Computed values

hybrid DFT (HSE06) gives a substitutional palladium dopant (Pd_{C}) in diamond (carbon) (charge -1, spin 3/2, about Td symmetry, nucleus: C with 4 C at 1.54 Å, 4.62 Å from the atom with the most spin, mean of 4 alike) a principal ¹³C hyperfine value (smallest in size) of 1.47 MHz, a principal ¹³C hyperfine value (middle in size) of 1.47 MHz, a principal ¹³C hyperfine value (largest in size) of 1.83 MHz and a core-polarization part of the isotropic ¹³C hyperfine coupling of -0.01 MHz.